DFT results

When Ca2Mg3Au2Ga (Cm) is calculated with r2SCAN meta-GGA, the λ at the reflectance dip is 620 nm and the R at the reflectance dip is 59 %.
When Sr3LaSi8 (P-4m2) is calculated with r2SCAN meta-GGA, the λ at the reflectance dip is 410 nm and the R at the reflectance dip is 41 %.
When Au2ZnAl (P4mm) is calculated with r2SCAN meta-GGA, the λ at the reflectance dip is 560 nm and the R at the reflectance dip is 60 %.
We ran r2SCAN meta-GGA on RuCoMnNb (F4̄3m) and found that its λ at the reflectance dip is 580 nm and its R at the reflectance dip is 54 %.